Computed values

r²SCAN+U gives YAm3Ti4O12 (space group P1) an average atomic basin volume of yttrium from Bader analysis of 12.4 Å^3, an average atomic basin volume of americium from Bader analysis of 17.7 Å^3, an average atomic basin volume of titanium from Bader analysis of 7.2 Å^3 and an average atomic basin volume of oxygen from Bader analysis of 11.9 Å^3.
r²SCAN gives Ta4Ir5 (space group I4/mmm) an average atomic basin volume of tantalum from Bader analysis of 13.7 Å^3 and an average atomic basin volume of iridium from Bader analysis of 17.4 Å^3.
r²SCAN predicts that Y4CuAg (space group P4/mmm) has an average atomic basin volume of yttrium from Bader analysis of 23.1 Å^3, an average atomic basin volume of copper from Bader analysis of 28.9 Å^3 and an average atomic basin volume of silver from Bader analysis of 32.1 Å^3.
r²SCAN+rVV10 predicts that RbAg2IBr2 (space group P2_1/m) has an average atomic basin volume of rubidium from Bader analysis of 29.4 Å^3, an average atomic basin volume of silver from Bader analysis of 20.7 Å^3, an average atomic basin volume of iodine from Bader analysis of 45.6 Å^3 and an average atomic basin volume of bromine from Bader analysis of 37.2 Å^3.